| formula | symmetry | system | method | remark | result |
|---|---|---|---|---|---|
| MoReS$_2$Se$_2$ | Cm | - | PET-OMAD-S (machine-learned potential) | doubtful: it includes the strain energy of another functional's geometry | formation energy -0.56 eV per atom |
| Nb$_4$Se$_7$Te | P3m1 | neutral tellurium-on-selenium antisite defect (Te$_{Se}$) (site 2 of 7), 36 atoms per supercell | GFN1-xTB (tight binding) | - | D(E) averaged from about 0.4 eV below to about 0.4 eV above E$_F$ 1.082 states/eV per atom |
| Al$_4$AsPSb$_2$ | Pm | - | HSE03 | doubtful: it includes the strain energy of another functional's geometry | excess enthalpy over a mechanical mixture of R3m Al$_2$AsSb and R3m Al$_2$PSb 1.447 meV/atom |
| ScHfZr$_2$N | Cmc2$_1$ | - | PBEsol | - | excess enthalpy over a mechanical mixture of Cmcm ScZr$_3$N and Cmcm ScHf$_3$N -7.806 meV/atom |
| Sc3Ga2Al3N8 | Pm | - | r2SCAN | - | mean atomic volume 12.0 A^3/atom |
| Sc$_3$InAl$_2$N$_6$ | C2 | neutral scandium-on-aluminum antisite defect (Sc$_{Al}$) (site 2 of 2), vs. pure elements, 36 atoms/cell | MACE-MPA-0 (machine-learned potential) | - | energy of formation -1.60 eV |
| SrHfBi$_6$ | P4/mmm | - | PET-OMat-S (machine-learned potential) | - | isotropic shear modulus μ (Hill approximation) 6.34 GPa; Young's modulus (Voigt–Reuss–Hill average) 18.21 GPa; second-order elastic constant C$_{11}$ 56.25 GPa; second-order elastic constant C$_{12}$ 42.66 GPa; second-order elastic constant C$_{13}$ 44.85 GPa; second-order elastic constant C$_{33}$ 53.55 GPa |
| TaSe$_2$ | - | substitutional vanadium on the tantalum site in a sheet, 1-in-12 replacement | PBEsol | - | work function φ 4.77 eV |
| PdSeS | Pca21 | - | SCAN | doubtful: it includes the strain energy of another functional's geometry | formation energy -0.33 eV per atom |
| ScBi$_2$FeO$_6$ | R3 | substitutional aluminum on the iron site (Al$_{Fe}$), 1-in-4 replacement | r2SCAN | not the ground state | total spin magnetic moment of the cell 15 μ_B; maximum local spin moment 3.854 μ_B |
| BaSn5 | P6/mmm | - | PBEsol | - | formation energy -0.37 eV per atom |
| Al2NP | R3m | (11-20) surface, 5.2 Å film | LDA | - | electron affinity (EA) 4.58 eV |
| HfTiO$_4$ | I4$_1$md | - | LDA | doubtful: it includes the strain energy of another functional's geometry | excess enthalpy over a mechanical mixture of P42/mnm TiO$_2$ and P42/mnm HfO$_2$ 21.12 meV/atom |
| CuPt-ordered In$_2$PAs | - | (11$\bar{2}$0) slab, thickness t = 4.2 Å | HSE06 | - | electron affinity (EA) 3.32 eV |
| MoPAs | Cmc2$_1$ | - | PBE | - | formation energy -0.41 eV per atom |
| rhombohedral Cd1 O6 Ti2 Zn1 | R3, No. 146 | Cu<sub>Zn</sub>, site fraction 1/4 | PBEsol | - | cell length a 5.159 Å; lattice parameter c 14.24 Å; avg. dopant–NN distance (6 neighbors) 2.114 Å; change in cell volume per atom -0.289 % |